Simulation summary

compound; symmetry; system; lab value; theory; remark; result
monoclinic BiSbSeTe2; No. 10; -; -; PET-OMat-S+D3(BJ) (machine-learned potential); -; volume 30.7 Å³ per atom
tetragonal ZrGeO4; No. 125; Bi_Ge, 1 in 4; -; DFT-LDA; doubtful: it includes the strain energy of another functional's geometry; substitution energy 4.64 eV
rhombohedral SnSi5C6; No. 146; -; -; revPBE+D3; -; "calculated widest gap near the Fermi level 2.420 eV; calculated gap between filled and empty levels 2.420 eV"
orthorhombic ordered Sn0.5Ge0.5O2(010); No. 65; 10.0 Å film; -; DFT (PBEsol); -; electron affinity 6.42 eV
rhombohedral ordered Hg0.8Zn0.2Se; No. 160; -; -; DFT (PBEsol); doubtful: it includes the strain energy of another functional's geometry; formation energy -0.26 eV per atom
monoclinic WCd2ZnN4; No. 7; -; -; PET-OMat-S (machine-learned potential); -; "transverse speed of sound in a polycrystal 2.380 km/s; elastic Debye temperature 325.0 K"
orthorhombic Sn2Cu5Ag; No. 25; Li_Ag, 1 in 4; -; DFT (r2SCAN); -; substitution energy -0.82 eV
thortveitite-type V2Zn2O7(110); -; 15.1 Å film; -; DFT (PBEsol); -; surface energy 0.45 J/m²
orthorhombic PdPtGe2(100); No. 31; 9.1 Å film; -; DFT (PBEsol); -; surface energy 1.43 J/m²
SnO; -; F_O in a sheet, 1 in 18; -; DFT (PBEsol); -; work function 2.82 eV
orthorhombic ordered Ga0.6Al0.4As0.2Sb0.8(100); No. 44; 8.6 Å film; -; DFT (PBE); -; electron affinity 4.14 eV
rhombohedral VHfH4; No. 166; neutral Hf_V, 24-atom cell; -; DFT (PBE); -; "mean outward shift of the defect site's first shell of neighbours 0.111 Å; largest shift of a host atom 0.128 Å"
rutile TiO2(110); No. 136; 12.9 Å film; TiO2 (rutile, P42/mnm): mean surface energy = 2.2 J/m² (surface enthalpy); DFT (PBE); doubtful: it includes the strain energy of another functional's geometry; surface energy 0.29 J/m²
monoclinic In3Al3AsP2Bi3; No. 8; -; -; r2SCAN+rVV10; -; volume 28.9 Å³ per atom
rhombohedral MoSiC2(11-20); No. 160; 7.8 Å film; -; MACE-MPA-0 (machine-learned potential); -; surface energy 2.03 J/m²
pyrite-type PtBi2; Pa-3; (001) surface, 6.7 Å film; -; DFT (PBE); -; work function 4.27 eV
lacunar spinel Nb4GaSe8; -; neutral V_Nb, 26-atom cell, from the pure elements; -; DFT-LDA; doubtful: it includes the strain energy of another functional's geometry; formation energy 3.07 eV
ordered As2Se0.5S2.5; -; two-dimensional (2D) nanosheet; -; HSE06@PBE; -; calculated band gap 2.66 eV
Ga; Cmce; (010) surface, 15.5 Å film; -; r2SCAN+D3(BJ); doubtful; density of states within about 0.2 eV of the Fermi level 0.496 states/eV per atom
Heusler GaMnCo2; No. 225; neutral Ga_Co, 32-atom cell, from the pure elements; -; DFT (r2SCAN); doubtful: it includes the strain energy of another functional's geometry; formation energy 0.42 eV
triclinic Al2B12CN13; No. 1; middle pair; -; rVV10; doubtful: the reference from which the result counts may be unsound; interaction energy of the pair (negative for attraction) -0.612 eV
trigonal TiSSe; No. 156; two-dimensional (2D) nanosheet, 2 layers; -; PBE+D3(BJ); -; cleavage energy 0.56 J/m²
orthorhombic Ta2Ti3Si3; No. 40; Sb_Si (site 3 of 3), 1 in 12; -; DFT (r2SCAN); -; "lattice constant a 5.196 Å; lattice constant b 7.559 Å; lattice constant c 12.97 Å; mean distance from the doped site to its 11 nearest neighbours 2.847 Å; change in volume per atom 1.869 %"
β-Sn3N4(0001); -; 3.4 Å film; -; DFT (PBEsol); -; electron affinity 4.95 eV
Tl3NbS2Se2; Fmm2; -; -; DFT (PBE); -; volume 31.2 Å³ per atom
ordered Sb2Te1.75S1.25; -; two-dimensional (2D) nanosheet; -; PBE0@PBE; doubtful; ionization potential 5.71 eV
monoclinic ordered Al1.5Ga0.5O3; No. 8; neutral Li_i, 30-atom cell; -; DFT (PBE); -; largest shift of a host atom 0.207 Å
monoclinic Cd6Se3TeS2; No. 8; -; -; DFT (PBEsol); -; "hole mass (harmonic mean over directions) 0.174 m_e; energy of mixing from Cd2SeTe and Cd2SeS in the R3m structure -0.936 meV/atom"
cubic ordered Ga0.25Al0.75N; No. 215; neutral V_Al, 32-atom cell; -; DFT (r2SCAN); -; "net spin moment of the cell 3 μB; largest spin moment on one atom 0.469 μB"
CdCl2-type CoCl2; -; two-dimensional (2D) nanosheet, 1 layer; -; DFT (PBE); -; electron affinity 5.84 eV
rhombohedral BiSbTe3; No. 160; -; -; PBE+rVV10L; doubtful: the gap is so narrow that the bands may be crossed or inverted; calculated smallest direct gap 0.109 eV
orthorhombic ordered Cd0.25Mg0.25Zn0.5Se0.5Te0.5; No. 35; -; -; DFT (PBEsol); doubtful: it includes the strain energy of another functional's geometry; formation energy -0.60 eV per atom